Computed values

crystal, symmetry, case, functional, remark, electron work function [eV]
HfNb2CN2 (110), I4mm, 4.4 Å film, hybrid DFT (HSE06), doubtful, 2.51
FePt3 (10-10), P6_3/mmc, 9.5 Å film, hybrid DFT (HSE06), -, 5.18